First-principles data

PET-OMat-S (machine-learned potential) run on InGa3SbP3 (space group R3m) finished: speed of sound (longitudinal, polycrystalline) = 4.814 km s⁻¹, polycrystalline transverse sound velocity = 2.774 km s⁻¹, θD from the mean sound velocity = 316.2 K
rev-vdW-DF2 run on cubic CsCdBr3 finished: speed of sound (longitudinal, polycrystalline) = 3.174 km s⁻¹, polycrystalline transverse sound velocity = 1.738 km s⁻¹, θD from the mean sound velocity = 177.6 K